Simulation summary

We ran r2SCAN+SOC on SrAgPdSi₂ in I4̄m2, No. 119 and found that its formation energy from the elements is -0.5 eV/atom.

When MgZn₂S₃ in P3̄m1, No. 164 is calculated with PBEsol, the formation energy from the elements is -0.8 eV/atom.

We ran r2SCAN on AuAlSe2 in P42/m and found that its formation energy from the elements is -0.6 eV/atom.

When LuLi5F8 in I-4m2 is calculated with r2SCAN, the formation energy from the elements is -3.5 eV/atom.

When Tl₂H₂IBr₃ in Fmm2, No. 42 is calculated with r2SCAN, the formation energy from the elements is -0.7 eV/atom.

We ran r2SCAN+rVV10+SOC on Pb2Zn2BiSbF2 in P4mm and found that its formation energy from the elements is -0.8 eV/atom.

We ran r2SCAN on Pd2B in I4/mcm and found that its formation energy from the elements is -0.1 eV/atom.

When PbCdSTe in P3m1, No. 156 is calculated with r2SCAN, the formation energy from the elements is -0.5 eV/atom.

When HfSi in P63/mmc is calculated with r2SCAN, the formation energy from the elements is -0.2 eV/atom. As measured, HfSi (Pnma) has a formation enthalpy of -142 kJ/mol (298 K).

We ran BEEF-vdW on ordered BaZn₂Al₀.₅Ga₀.₅Pb in Amm2, No. 38 and found that its formation energy from the elements is -0.3 eV/atom.

When CsRbLi₄Br₆ in C2/m, No. 12 is calculated with PET-MAD-S 1.6 (machine-learned potential), the formation energy from the elements is -1.9 eV/atom.

When AgPSnS4 in Imma is calculated with LDA (remark: doubtful: it includes the strain energy of another functional's geometry), the formation energy from the elements is -0.3 eV/atom.

When La3CoAl3Si2 in P-62m is calculated with HSE06, the formation energy from the elements is -0.6 eV/atom.

We ran rVV10 on BiInS₃ in Cmc2₁, No. 36 and found that its formation energy from the elements is -0.6 eV/atom.

When Y2Rh6BC in Fm-3m is calculated with MACE-MPA-0 (machine-learned potential), the formation energy from the elements is -0.7 eV/atom.

When Sn₃NbGa₂N₂ in P3m1, No. 156 is calculated with PBEsol, the formation energy from the elements is 0.0 eV/atom.

We ran AM05 on K₂BaCdBiSb in I2₁2₁2₁, No. 24 (remark: doubtful: it includes the strain energy of another functional's geometry) and found that its formation energy from the elements is -0.5 eV/atom.

We ran optB86b-vdW on ordered TaW₀.₅Mo₀.₅ in Fm3̄m, No. 225 and found that its formation energy from the elements is -0.1 eV/atom.

When TaSi5C6 in P3m1 is calculated with vdW-DF3-opt1, the formation energy from the elements is -0.2 eV/atom.

When BaTeI in Immm, No. 71 is calculated with PBEsol, the formation energy from the elements is -1.6 eV/atom.

When Ga₂B₂AsP₃ in Pm, No. 6 is calculated with r2SCAN-L, the formation energy from the elements is -0.2 eV/atom.

We ran PBEsol on Ti₃Mo₃N₄ in P4mm, No. 99 and found that its formation energy from the elements is -1.2 eV/atom.

We ran r2SCAN on TiTaAl₂ in Cmmm, No. 65 and found that its formation energy from the elements is -0.4 eV/atom.

We ran LDA on LaPbS₂Cl in P2₁/m, No. 11 (remark: doubtful: it includes the strain energy of another functional's geometry) and found that its formation energy from the elements is -1.6 eV/atom.